| Compound | System | Functional | Remark | Result |
|---|---|---|---|---|
| Re at the coincidence interface of Cu(111) with β-Si3N4(0001) | one solute atom per 0.50 nm², matched at 9:1 surface cells, rotated by 0°, Si3N4 strained by -0.3% and -0.3% | DFT-r2SCAN | not checked against measurements; an idealized interface, with no sites tried inside the Si3N4; the conductor would break within itself first; the fracture surfaces are metastable | free-surface segregation energy of a substitutional solute in copper, segregated to the Cu fracture surface (negative if bound) 0.08 eV |
| Mn-doped Σ13 (320)[001] symmetric tilt grain boundary in fcc Cu | Γ = 1/0.69 atoms/nm² | DFT-r2SCAN | not checked against measurements | solute segregation energy at the fracture surface, lowest-energy site of both surfaces, relative to a substitutional site in bulk Cu (negative means attraction to the surface) -0.24 eV |